Calculated properties

Q: What does GGA-PBEsol give for Pb substituting for In in InGaSb2 in Pmc21 (1 in 8) (remark: doubtful)?
A: The substitutional energy is 0.82 eV.

Q: What does PET-MAD-S 1.6 (machine-learned potential) give for a substitutional Nb impurity at the Ti site in trigonal TiTa5Al2C4 in P3m1 (1 out of 4)?
A: The substitutional energy is 0.44 eV.

Q: What does SevenNet-l3i5 (machine-learned potential) give for a substitutional Ge impurity at the Ga site in monoclinic CuCd2GaS4 in Cm (1 out of 4)?
A: The substitutional energy is 1.22 eV.

Q: What does r²SCAN give for a substitutional Eu impurity at the Ba site (site 2 of 2) in trigonal Ba3Hf2BiO9 in P-3 (1 out of 9) (remark: doubtful: the cells may be in different spin or electronic states, so their differences needn't come from the stated change)?
A: The substitutional energy is -0.10 eV.

Q: What does HSE06 give for a substitutional Cd impurity at the Zn site (6-fold site) in hexagonal SrZn2 in P63/mmc (1 out of 24)?
A: The substitutional energy is -0.14 eV.

Q: What does BEEF-vdW give for a substitutional Sn impurity at the Al site (5-fold site) in tetragonal Ca2Pt4Al3Si in P-4m2 (1 out of 12) (remark: doubtful: it includes the strain energy of another functional's geometry)?
A: The substitutional energy is 0.94 eV.

Task: estimate the GGA-PBEsol result for a substitutional As impurity at the Si site in tetragonal Co2ZrSi2 in I4/mmm (1 out of 10).
Answer: substitutional energy 0.57 eV

Task: estimate the r²SCAN result for a substitutional Bi impurity at the Zr site in monoclinic SrZrGeO5 in C2/c (1 out of 4).
Answer: substitutional energy 8.61 eV

Q: What does PBEsol+D3(BJ) give for a substitutional As impurity at the N site in rhombohedral AgNCO in R-3 (1 out of 12) (remark: doubtful: it includes the strain energy of another functional's geometry)?
A: The substitutional energy is 2.47 eV.

Q: What does r²SCAN give for a substitutional Cd impurity at the Lu site in cubic Lu2Sn2O7 in Fd-3m (1 out of 8)?
A: The substitutional energy is 8.40 eV.

Task: estimate the optB88-vdW result for a substitutional Mo impurity at the Pt site in trigonal Pt2Al3 in P-3m1 (1 out of 18) (remark: doubtful: it includes the strain energy of another functional's geometry).
Answer: substitutional energy 3.56 eV

Task: estimate the r²SCAN result for S substituting for O in BaB2GeO6 in R-3 (1 in 24).
Answer: substitutional energy 4.07 eV

Task: estimate the N12 result for a substitutional Bi impurity at the Te site (4-fold site) in cubic Nb3Sb2Te5 in I-43m (1 out of 20) (remark: doubtful: it includes the strain energy of another functional's geometry).
Answer: substitutional energy 1.25 eV

Task: estimate the PET-MAD-S 1.6 (machine-learned potential) result for a substitutional I impurity at the Se site in trigonal Y3Sb2Se in P-3m1 (1 out of 4).
Answer: substitutional energy 2.17 eV

Task: estimate the MACE-MPA-0 (machine-learned potential) result for a substitutional Se impurity at the O site (site 1 of 4) in monoclinic GaNbO4 in C2/m (1 out of 24).
Answer: substitutional energy 4.91 eV

Task: estimate the r²SCAN result for a substitutional Cr impurity at the Mo site in rhombohedral Ta3W3Mo in R3m (1 out of 4).
Answer: substitutional energy 0.94 eV